Simulation summary

[one-shot HSE06 on r2SCAN+rVV10 orbitals and geometries] free-standing (100) slab of tetragonal (P42/nmc) Hf0.5Zr0.5O2 with 8 cation layers, indexed on a 3.6 × 3.6 × 5.2 Å cell, Hf and Zr in alternate planes, with 1 × (O added as a peroxide) on each face per 37 Å² cell (remark: not checked against measurements; the bare film is only metastable; it may have no barrier to the lower form; only metastable): ΔE per O added as peroxide (from bare film + O2, ΔE < 0 favourable) = 0.223 eV, ionization energy shift with respect to the bare film (referenced to the bulk band edge, average of both faces) = -0.22 eV
[r2SCAN on r2SCAN+rVV10 geometries] free-standing HfO2 slab (parent phase: polar orthorhombic Pca21, orientation: (001), cation layers: 6), polar axis c, with 1 HF taken up on each face per 26 Å² cell, faces named by its polarization as cut (remark: not checked against measurements; the film left that phase as it relaxed, and what it became depends on the search; rough, as the bare film leaves this phase): adsorption energy per HF relative to the bare film (negative if favorable) = -2.475 eV